Formula; Space group; Functional; Shortest O nearest-neighbour distance [Å]; Longest O–X distance (X = first-shell neighbor) [Å]
Ag2Au2O4PbSn; No. 5; r2SCAN; 2.041; 2.327
SO3 (sulfur(VI) oxide); No. 14; r2SCAN+D3(BJ); 1.407; 1.630